Computed values

orthorhombic CsPbI2Br (Pmmm) (started as P21/m) was studied in WC (remark: doubtful: it includes the strain energy of another functional's geometry), where its energy relative to the Pmmm phase equals -0.08 meV/atom.